Simulation summary

Compound & Symmetry & Case & Theory & Result \\
\hline
rhombohedral NbTaAs2 & R-3m, no. 166 & - & TPSS & DOS within ~0.2 eV of E_F 0.861 states/eV per atom; average Fermi velocity 4.906 10⁵ m/s \\
trigonal VWN2 & P3m1, no. 156 & +5.4% [1-100]/[11-20] shear strain & r2SCAN meta-GGA & DOS within ~0.2 eV of E_F 0.651 states/eV per atom; total energy per atom referenced to zero strain 7.476 meV per atom; τ 3.916 GPa \\
rhombohedral TaHf & R-3m, no. 166 & keeping the TiTa lattice & DFT-LDA & DOS within ~0.2 eV of E_F 1.216 states/eV per atom; average Fermi velocity 5.787 10⁵ m/s \\
hexagonal RhHfGe & P-62m, no. 189 & pressurized to 4 GPa & SCAN & DOS within ~0.2 eV of E_F 0.568 states/eV per atom \\
cubic BiCuNa2 & Fm-3m, no. 225 & pressurized to 8 GPa & revPBE & DOS within ~0.2 eV of E_F 0.390 states/eV per atom; average Fermi velocity 6.425 10⁵ m/s \\
tetragonal NiTiSi2 & P4/mmm, no. 123 & under biaxial strain of -1.5% in the (001) plane & r2SCAN meta-GGA & DOS within ~0.2 eV of E_F 0.471 states/eV per atom; total energy per atom referenced to zero strain 5.671 meV per atom; direction-averaged in-plane stress σ_ip (positive for tension) -5.028 GPa \\
B4NPSb2 & R3m & at 1 GPa & DFT (PBEsol) & DOS within ~0.2 eV of E_F 0.082 states/eV per atom \\
orthorhombic Ga3Pt5 & Cmmm, no. 65 & - & DFT (PBEsol) & DOS within ~0.2 eV of E_F 0.345 states/eV per atom \\